Simulation summary

| Compound | Symmetry | Case | Functional | Remark | Result | lab value |
|---|---|---|---|---|---|---|
| LaRh4In4 | #129 | - | r2SCAN meta-GGA | - | V/N 20 A^3/atom | - |
| Na3TaBr2F6 | #147 | - | r2SCAN+rVV10 | - | crystal density 3.92 g/cm^3; formation energy with respect to competing phases 52 meV atom⁻¹; E_coh 4.54 eV atom⁻¹ | - |
| PbMg2I6 | P-3m1 | (0001) surface, another cut | r2SCAN+rVV10 | - | specific surface energy 0.1 J m⁻² | - |
| BaSrAuGa | #216 | - | r2SCAN+rVV10 | - | total magnetic moment per atom 0.0 μB per atom | - |
| Ba3Ag4S5 | #194 | - | r2SCAN+rVV10 | - | formation enthalpy -1.3 eV atom⁻¹ | - |
| Na2MnTeO6 | #146 | - | r2SCAN+U | - | calculated minimum direct energy gap 2.67 eV | - |
| BaHfCo4P4 | #123 | - | r2SCAN meta-GGA | - | V/N 15 A^3/atom | - |
| HfTa | Cmme | (021) surface | r2SCAN+rVV10 | - | vacuum work function 3.9 eV | - |
| zirconium diselenide | #194 | - | optB86b-vdW | - | total magnetic moment per atom 0.0 μB per atom | - |
| ThIr2B2 | Fddd | (111) surface | GGA-PBE | - | specific surface energy 1.6 J m⁻² | - |
| Zr2CoAg2 | #139 | - | DFT-LDA | - | crystal density 9.11 g/cm^3; N(E_F) 0.95 per eV per atom | - |
| cubic zirconium(IV) nitride | - | (211) face | r2SCAN+rVV10 | may be polar | specific surface energy 2.4 J m⁻² | - |
| Ir3Pt | #221 | - | r2SCAN meta-GGA | - | total magnetic moment per atom 0.0 μB per atom | - |
| ZrPdAg | #107 | - | r2SCAN meta-GGA | - | formation enthalpy -0.5 eV atom⁻¹ | - |
| beta-germanium diselenide | #14 | - | optB86b-vdW | - | crystal density 4.39 g/cm^3; formation energy with respect to competing phases -8 meV atom⁻¹ | density = 4.39 g/cm³ (layered, α-GeS2 type) |
| RbLaMo2O8 | I-4 | - | r2SCAN meta-GGA | - | formation enthalpy -2.6 eV atom⁻¹ | - |
| Hg4SF6 | P42/nmc | ion: F, by: vacancy | the learned potential PET-MAD (on structures that it relaxed and DFT didn't) | - | activation energy for F vacancy hopping (machine-learned force field) 0.27 eV; E_m(V_F) for 3D percolation (MLIP) 0.27 eV | - |
| SnS with 10^19.6 sodium dopant atoms per cubic centimetre, synthesized at 500 °C with the anion share set to 1 | - | - | VASP (PBEsol) | - | log₁₀ of the free-hole density n_h in cm⁻³ 19.82; log10 of the solid solubility limit in atoms/cm³ 20.48; chemical potential excess over saturation -0.300 eV | - |
| GaN: the GaN(10−10) surface with 1 Ga and 4 H added, structure 94a576 | - | - | Our DFT code (PBEsol) | - | total energy change from the initial state -2.49 eV | - |
| C16 Zr2Rh | - | - | GGA-PBE | - | formation enthalpy -0.6 eV atom⁻¹ | - |
| CsPb2AlTe4 | #121 | - | r2SCAN+rVV10 | - | V/N 35 A^3/atom | - |
| Ge grown at 550 °C and doped with Ga to 10^20.29 cm⁻³ | - | - | HSE (25% exact exchange in Si, 33% in Ge) defect energies with mass action | an upper limit | log10 of the compensating charge density in e/cm³ 12 | - |
| CHA-SiO2 (12 S bridges) | - | - | Our DFT code (PBE-D3) | - | refraction index 1.671; ε_s 4.32; ρ_calc 1.76 g/cm^3 | - |
| Si–5% Ge alloy with boron doping of 10^20.3 cm⁻³, grown at 900 °C under a hydrogen partial pressure of 10^−1 bar and post-annealed at 300 °C | - | - | Our DFT code (r2SCAN) | - | log₁₀ of the free-hole density n_h in cm⁻³ 20.30; chemical potential excess over saturation 0.313 eV | - |
| InAlS3 | Pnma | (100) surface | r2SCAN+rVV10 | - | specific surface energy 0.1 J m⁻² | - |
| MoTe2, doped with 10^19.3 cm⁻³ Nb, grown at 800 °C with anion share 0.3 | - | - | HSE06 defect energies with mass action | in holes, at the solubility limit | base-10 logarithm of the doping limit per cm³ 21.03 | - |
| Si: silicon with 2 Si added, in charge state +2, structure 4d6a33 | - | - | Our DFT code (PBEsol) | - | total energy change from the initial state -0.98 eV | - |
| Li2Sr3P2 | #166 | - | BEEF-vdW | - | total magnetic moment per atom 0.0 μB per atom | - |
| SnGeS2 | #36 | - | HSE06 hybrid DFT | - | calculated band gap 1.1 eV | - |
| SnSe, doped with 10^16 cm⁻³ Na, grown at 540 °C with anion share 0.5 | - | - | Our DFT code (r2SCAN) | in holes, at the solubility limit | base-10 logarithm of the doping limit per cm³ 20.35 | - |
| CaC6 | R-3m | - | r2SCAN+rVV10 | - | crystal density 2.59 g/cm^3; formation energy with respect to competing phases 31 meV atom⁻¹; E_coh 7.00 eV atom⁻¹; N(E_F) 0.20 per eV per atom | - |
| ilmenite potassium metaantimonate | - | - | r2SCAN meta-GGA | - | weighted surface energy of the Wulff shape 0.49 J m⁻²; area fraction of the dominant facet family in the Wulff shape 51 %; flatness of the equilibrium crystal habit 2.43; Wulff shape elongation 1; equilibrium crystal shape (ECS) sphericity Ψ 0.81; 5 nm particle formation energy -1.711 eV atom⁻¹ | - |